DFT results

optB88-vdW//rev-vdW-DF2 predicts that CH$_{3}$CH$_{2}$CH* → CH$_{3}$CH$_{2}$C* + H* on Pt(111) (remark: not checked against measurements) has a reaction energy for separately adsorbed reactants and products of -0.70 eV.
harmonic transition-state theory on r2SCAN+rVV10//rev-vdW-DF2 predicts that the reaction CH2CHCCH2* → CH2CHCCH* + H* on Mo(110) (remark: the same calculation in rev-vdW-DF2 missed its lab check on barriers) has a log10 of the forward rate constant in s⁻¹ at 200 °C of 11.3, a log10 of the forward rate constant in s⁻¹ at 300 °C of 11.6, a log10 of the forward rate constant in s⁻¹ at 400 °C of 11.9 and a lg(k$_{rev}$/s⁻¹) at 300 °C, site-normalised, unit coverages of 3.6.
LAK on r2SCAN geometries predicts that a Ga atom (bonded to 4 O; 2.92 Å from the defect) at interstitial H (charge +1; as a hydroxyl; nearest metals In at 2.8 Å, In at 2.8 Å, Ga at 2.8 Å, In at 2.9 Å and Ga at 2.9 Å) in amorphous InGaZnO4 of low density (4.75 g/cm³) (remark: such values missed their lab check; a learned potential made the glass) has a nuclear quadrupole coupling constant C_Q of ⁷¹Ga of 14.2 MHz.
HSE06 on r2SCAN geometries gives an O atom (bonded to 2 Ga and 1 Zn; 3.53 Å from the defect) at an O vacancy holding two H (charge +2; as one H on metal and a hydroxyl; the missing O was bonded to 3 Ga; nearest metals Ga at 1.6 Å, Ga at 2.0 Å, Ga at 2.7 Å, Ga at 3.4 Å and Ga at 3.4 Å) in amorphous GaZnO_x (Ga/Zn = 2/1) (remark: such values missed their lab check; a learned potential made the glass; includes a lasting rearrangement of the glass) a ¹⁷O quadrupolar coupling constant C_Q of 4.64 MHz.
CCSD(T)//PBE0-D3(BJ) predicts that the gas-phase reaction GeMe3(acac) → GeMe3 + acac (acac: acetylacetonato) (remark: not checked against measurements) has an enthalpy of bond dissociation at 298 K of 329.2 kJ mol⁻¹.
r2SCAN+rVV10//rev-vdW-DF2 predicts that Ir(EtCp)(CO)2 adsorbed on Ir(111) (remark: the same calculation in rev-vdW-DF2 missed its lab check on binding energies) has a harmonic Gibbs free energy of adsorption at 10 Pa and 200 °C of -2.74 eV, a harmonic Gibbs free energy of adsorption at 10 Pa and 300 °C of -2.42 eV and a harmonic Gibbs free energy of adsorption at 10 Pa and 400 °C of -2.11 eV.
r2SCAN+rVV10 predicts that MoO$_{2}$Cl$_{2}$ adsorption on AlN(0001) covered by NH$_{2}$ on 0.75 and NH$_{3}$ on 0.25 of the top Al atoms (molecular adsorbate, areal density 1.00 nm⁻²) (remark: not checked against measurements; the slab has an unscreened polarization field) has an adsorption energy, defined as E(adsorbate/surface) − E(surface) − E(free adsorbate) of -0.63 eV.
rev-vdW-DF2 predicts that triclinic tungstia (remark: has imaginary modes) has a minimum O-O distance of 2.619 Å and a nearest O–W separation of 1.771 Å.